Simulation summary

Formula & Case & Method & Remark & Distance from Ti to its nearest bonded Si neighbour [angstrom] & Longest Ti–Si bond length [angstrom] & d$_{min}$(Ti_surf–C_ads) [angstrom] & Length of the longest titanium–carbon bond to the adsorbed species [angstrom] \\
\hline
bare TiSi$_2$ (001) substrate (C54 phase) & surface Ti atom (bonded to 6 Si, and to 5 C of the adsorbate; 0.5 Å above the adsorbate-free surface's top heavy atom) beside intact adsorbed Pt(MeCp)Me3, coverage = 0.64/nm2 & r2SCAN+rVV10 & the thin slab distorts; the surface is metastable, as it has a lower form; partly dissociated, with a bond stretched by over 18%; at best metastable, as a reacted form is lower & 2.67 & 2.89 & 2.42 & 2.52 \\